DFT results

Formula  Functional  Remark  d(Co–N) at the transition state for the bond being cleaved [Å]  TS imaginary mode frequency with a frozen slab (absolute value) [cm⁻¹]  q_ads(TS), net Bader charge [e]  Zero-point energy contribution to the forward activation barrier [eV]
dissociation of adsorbed Co(CH3NC(CH3)NCH2) into adsorbed Co and adsorbed CH3NC(CH3)NCH2 on Al/Co-terminated CoAl(110)  rev-vdW-DF2  the program warned about an electronic state  2.98  90  -1.58  0.02